Computed values

Compound, Symmetry, System, Method, Result
Ag₇InSn₂, "C2/m, monoclinic", -, PBEsol, DOS within ~0.4 eV of E_F 0.298 states/eV per atom; Γ-point frequency of the computational cell's topmost phonon branch 145.1 1/cm; energy relative to the composition-weighted average of Ag₇Sn₃ and Ag₇In₃ in their C2/m forms 3.124 meV per atom
PdAuAg₆, "P6̄m2, hexagonal", "Cu_{Au} defect, 1-in-6 replacement", r2SCAN, DOS within ~0.4 eV of E_F 0.253 states/eV per atom